Simulation summary

Calculations on a free-standing (101) film of 8 cation layers cut from polar orthorhombic (Pca21) Hf0.5Zr0.5O2 (polar axis c, Hf and Zr in alternate planes, with 2 × (OH⁻ added on the positive face and H⁺ added on the negative face) per 37 Å² cell) with r2SCAN+rVV10 (remark: not checked against measurements; includes the effect of the field from its faces' net charge; the bare film is only metastable; it may have no barrier to the lower form; only metastable) yield an energy change from the bare film (per pair of charges put on the faces, taking up H2O, negative if favorable) of -2.036 eV.